gaseous TePh2, name: diphenyltellurium / binary-encounter-Bethe (BEB) theory on G0W0 levels//ωB97X-D3(BJ) (remark: this method missed its lab check) / maximum total electron-impact ionization cross section 34.0 Å²
gaseous InCl2(OH2), name: aquadichloroindium / binary-encounter-Bethe (BEB) theory on G0W0 levels//ωB97X-D3(BJ) (remark: this method missed its lab check) / maximum total electron-impact ionization cross section 13.8 Å²
gaseous ZnMe(SH), name: methyl(sulfanyl)zinc / binary-encounter-Bethe (BEB) theory on G0W0 levels//ωB97X-D3(BJ) (remark: this method missed its lab check) / maximum total electron-impact ionization cross section 10.5 Å²
gaseous Ru(MeCp)(NH2), name: amido(methylcyclopentadienyl)ruthenium / binary-encounter-Bethe (BEB) theory on G0W0 levels//ωB97X-D3(BJ) (remark: not checked against measurements) / maximum total electron-impact ionization cross section 26.2 Å² / incident electron energy at maximum ionization cross section 70 eV
gaseous CFCl2Br, name: bromodichlorofluoromethane / binary-encounter-Bethe (BEB) theory on Hartree-Fock orbitals with an ωB97M-V threshold (remark: this method missed its lab check) / maximum total electron-impact ionization cross section 11.7 Å²
gaseous RhOF2, name: difluorooxorhodium / binary-encounter-Bethe (BEB) theory on G0W0 levels//ωB97X-D3(BJ) (remark: not checked against measurements) / maximum total electron-impact ionization cross section 8.71 Å² / incident electron energy at maximum ionization cross section 105 eV
gaseous SiH(OMe)3, name: trimethoxysilane / binary-encounter-Bethe (BEB) theory on G0W0 levels//ωB97X-D3(BJ) (remark: this method missed its lab check) / maximum total electron-impact ionization cross section 17.2 Å²
gaseous LaCl3(C2H4), name: trichloro(ethylene)lanthanum / binary-encounter-Bethe (BEB) theory on G0W0 levels//ωB97X-D3(BJ) (remark: not checked against measurements) / maximum total electron-impact ionization cross section 21.2 Å² / incident electron energy at maximum ionization cross section 68 eV
gaseous CaI2, name: calcium diiodide / binary-encounter-Bethe (BEB) theory on G0W0 levels//ωB97X-D3(BJ) (remark: this method missed its lab check) / maximum total electron-impact ionization cross section 15.6 Å²
gaseous Ir(allyl)(CO)3, name: (allyl)tricarbonyliridium / binary-encounter-Bethe (BEB) theory on G0W0 levels//ωB97X-D3(BJ) (remark: not checked against measurements) / maximum total electron-impact ionization cross section 23.6 Å² / incident electron energy at maximum ionization cross section 80 eV
gaseous FeCp2, name: bis(cyclopentadienyl)iron / binary-encounter-Bethe (BEB) theory on Hartree-Fock orbitals with an ωB97M-V threshold (remark: not checked against measurements; its ionization threshold is unsure) / maximum total electron-impact ionization cross section 25.6 Å² / incident electron energy at maximum ionization cross section 78 eV
gaseous Al(OH)3, name: trihydroxoaluminium / binary-encounter-Bethe (BEB) theory on G0W0 levels//ωB97X-D3(BJ) (remark: this method missed its lab check) / maximum total electron-impact ionization cross section 8.48 Å²
gaseous OsCp, name: (cyclopentadienyl)osmium / binary-encounter-Bethe (BEB) theory on G0W0 levels//ωB97X-D3(BJ) (remark: not checked against measurements; a structure keeps a stray imaginary mode) / maximum total electron-impact ionization cross section 20.1 Å² / incident electron energy at maximum ionization cross section 66 eV
gaseous In(tBu)2, name: bis(tert-butyl)indium / binary-encounter-Bethe (BEB) theory on Hartree-Fock orbitals with an ωB97M-V threshold (remark: this method missed its lab check) / maximum total electron-impact ionization cross section 26.1 Å²
gaseous ClCN, name: cyanogen chloride / binary-encounter-Bethe (BEB) theory on G0W0 levels//ωB97X-D3(BJ) (remark: this method missed its lab check) / maximum total electron-impact ionization cross section 6.16 Å²
gaseous BMeI2, name: diiodo(methyl)borane / binary-encounter-Bethe (BEB) theory on G0W0 levels//ωB97X-D3(BJ) (remark: this method missed its lab check) / maximum total electron-impact ionization cross section 16.1 Å²